DFT results

NiPt (space group Pm-3m, #221)
functional: SCAN
electronic density of states near the Fermi level (within about 0.2 eV): 1.438 states/eV per atom
average electron speed at the Fermi level: 3.522 10⁵ m/s

CaMgHf2P4 (space group P4/mmm, #123)
functional: DFT (PBEsol)
electronic density of states near the Fermi level (within about 0.2 eV): 0.252 states/eV per atom

SnSi3C2Ge2 (space group Pmm2, #25), biaxial ε∥ = +1%, (001) plane
functional: DFT (PBEsol)
electronic density of states near the Fermi level (within about 0.2 eV): 0.217 states/eV per atom
strain energy per atom: 1.872 meV atom⁻¹
average of the two in-plane principal stresses (tension taken as positive): 1.806 GPa

Ir4GeSi (space group P-6m2)
functional: PW91
electronic density of states near the Fermi level (within about 0.2 eV): 0.516 states/eV per atom